Simulation summary

| compound | symmetry | method | remark | V/N [Å3/atom] |
|---|---|---|---|---|
| hexagonal MnAl2 | P6/mmm | r2SCAN | not the ground state | 15 |